First-principles data

| compound | space group | system | theory | result |
|---|---|---|---|---|
| Mg3Te2Se | Cc | - | r²SCAN+rVV10 | electron effective mass 0.21 m_e |
| Ca9CdO10 | C2/m | - | DFT-r2SCAN | energy above competing phases 1 meV/atom |
| Y2CuO4 | Cmce | (100) surface | r²SCAN+U+rVV10 | surface energy 1.7 J/m2 |
| Y2Ni4Ga3 | Cmce | (130) surface plane, spin-paired calculation | DFT-r2SCAN | surface energy 1.5 J/m2 |